DFT results

A Pt dopant on an In site in InAlP₂ (space group P4̄m2) was studied in r²SCAN (remark: the spin is unsure), where its Pt site-projected magnetic moment inside the PAW augmentation sphere, defect charge -2 equals 0.34 μ_B.